Within PBE0-D3(BJ), the gas-phase reaction WBr4 → WBr3 + Br is found to have a d(W-Br) to the leaving ligand in the reactant of 2.379 Å, a sum of Wiberg-Mayer bond orders to the leaving ligand of 1.06, a reciprocal of the compliance constant of the bond that breaks of 251 N/m, a Bader charge of the leaving ligand in the reactant of -0.43 e and a bond snapping energy (electronic, unrelaxed fragments) of 365 kJ/mol.